- TiRhIr2Al8 (space group P4/mmm, no. 123): PBEsol lowest optical-branch frequency at the BZ center (negative for an imaginary mode) 46.04 1/cm, phonon-limited basal-plane resistivity at 300 K 75.26 μΩ-cm, e-ph resistivity at 300 K (I ∥ c) 68.18 μΩ-cm, electron-phonon mass enhancement parameter λ 0.542, electronic MFP λe (T = 300 K) 5.062 nm
- ZnHfN2 (space group R-3m, no. 166): AM05 harmonic average of the effective mass of holes over crystal directions 0.489 m_0, relative total energy (P3m1 phase taken as zero) 112.8 meV/atom
- PbSiO3 (space group Pm-3m): optPBE-vdW (remark: without LO-TO splitting) highest optical phonon frequency at Γ 528 1/cm
- TaFe2Ni (space group P4/mmm, no. 123), pressurized to 2.5 GPa: r2SCAN magnetization M 0.72 μB per atom